compound; case; method; remark; ¹¹⁵In nuclear quadrupole coupling constant (C_Q) [MHz]
InGaZnO4 with an amorphous structure; "In atom (bonded to 4 O and 1 H; to 4 O without the defect; 1.81 Å from the defect) at an O vacancy holding one H (charge -1; as H on metal; the missing O was bonded to 3 In and 1 Ga; nearest metals In at 1.6 Å, In at 1.8 Å, In at 2.2 Å, Zn at 3.5 Å and Ga at 3.6 Å)"; HSE06 on r²SCAN geometries; "such values missed their lab check, which had only other elements; a learned potential made the glass; metals trap two of the electrons, and in HSE06 such forms are almost never as stable as charge +1"; -198
indium gallium oxide (amorphous, 1 In per 5 Ga); "In atom (bonded to 5 O; 2.76 Å from the defect) at an O vacancy holding two H (charge 0; as two H on metals; the missing O was bonded to 1 In and 3 Ga; nearest metals Ga at 2.1 Å, Ga at 2.1 Å, In at 2.3 Å, Ga at 2.8 Å and In at 3.5 Å)"; LAK on r²SCAN geometries; "such values missed their lab check, which had only other elements; a learned potential made the glass"; -136